Task: estimate the ωB97M-V/C-PCM//B3LYP-D4 result for the aqueous cleavage of the Ti-N bond of Ti(NH2)3-NHTi(NH2)3 (a cluster model of a nitrogen-rich nitride of Ti) by F⁻ (3 further explicit waters, etchant at 1 mol/L, a path on which the metal first binds the new group) (remark: this method missed its lab check; rough, as its top isn't a saddle; the metal has fewer neighbors than in many solids, so may react far more easily than its film; the metal may hold too few waters; ωB97M-V's barriers on metals are below measured ones; forms with a further bridge, which can be much lower, were left out).
Answer: Gibbs free energy barrier at 25 °C (largest rise from the reactants or any preceding minimum) 31.3 kJ mol⁻¹ and common logarithm of the transition-state theory (TST) rate per bond per second in 1 molar etchant at 25 °C 7.3

Q: What does PBE0-D3(BJ)//ωB97X-D3(BJ) give for the gas-phase dissociative ionization e⁻ + BrF4 → BrF3 + F⁺ + 2 e⁻ (remark: not checked against measurements)?
A: The thermodynamic threshold energy at 0 K is 18.68 eV.